We ran ωB97M-V/C-PCM//B3LYP-D4 on the aqueous cleavage of the Si-Cl bond of Si(OSiH3)2(OH)-Cl (a cluster model of SiO2 with leftover Cl) by water (helped by HF) (1 M etchant, 3 more waters treated explicitly, associative channel) (remark: this method missed its lab check; the change with temperature is unreliable) and found that its log10 of the pseudo-first-order Eyring rate constant per bond in s⁻¹ at 80 °C and 1 mol/L etchant is 3.0.
When the H3PO4-aided reaction of Si(NH2)2F-NHSiH3 (SiN cluster model) with liquid water to break the Si-N bond (1 M etchant, 3 more waters treated explicitly, associative channel) is calculated with LC-ωPBE-D3(BJ)/SMD//B3LYP-D4 (remark: this method missed its lab check; the change with temperature is unreliable; probably overstates the barrier, as another protonated group would leave first; ωB97M-V's Si-N barriers are far below those from measured etch rates), the log10 of the pseudo-first-order Eyring rate constant per bond in s⁻¹ at 80 °C and 1 mol/L etchant is -1.9 and the log10 of the pseudo-first-order Eyring rate constant per bond in s⁻¹ at 160 °C and 1 mol/L etchant is 0.9.